Computed values

Formula & Symmetry & Case & Method & Atomic volume [Å3/atom] \\
\hline
Ca2Ag2SiO5 & C2 & - & DFT-r2SCAN & 15 \\
monoclinic CuTiSbS$_{4}$ & C2/m, no. 12 & - & r2SCAN+rVV10 & 24 \\
NiPd6Hg5 & P4/mmm & - & DFT-r2SCAN & 17 \\
SrZn2AsP & P21/m & - & DFT-r2SCAN & 21 \\
GaZr3N5 & C2/m & - & DFT-r2SCAN & 12 \\
tetragonal Ta$_{4}$Re$_{3}$C$_{4}$ & I4/mmm, no. 139 & - & DFT-PBEsol & 12 \\
ZrSnGeO6 & Pca21 & - & r2SCAN+U+rVV10 & 11 \\
monoclinic Sr$_{3}$NiZn$_{2}$Sb$_{4}$ & P2$_{1}$/m, no. 11 & - & DFT-r2SCAN & 29 \\
monoclinic Ba$_{2}$GaSe$_{3}$ & C2, no. 5 & - & DFT-r2SCAN & 36 \\
monoclinic MoSiO$_{5}$ & P2$_{1}$/c, no. 14 & - & r2SCAN+rVV10 & 13 \\
monoclinic LuCuO$_{3}$ & C2/m, no. 12 & - & r2SCAN+U & 12 \\
monoclinic BiGaSiO$_{5}$ & C2/c, no. 15 & non-spin-polarized & DFT-r2SCAN & 12 \\
orthorhombic V$_{3}$In$_{2}$Sn$_{5}$ & Fmm2, no. 42 & - & DFT-r2SCAN & 23 \\
orthorhombic Sc$_{4}$Co$_{3}$NiIn$_{2}$ & Amm2, no. 38 & - & DFT-r2SCAN & 17 \\
monoclinic Ba$_{2}$Bi$_{2}$OSe$_{4}$ & P2$_{1}$/m, no. 11 & - & DFT-r2SCAN & 30 \\
orthorhombic ScW$_{2}$Ge & Pmma, no. 51 & - & DFT-r2SCAN & 18 \\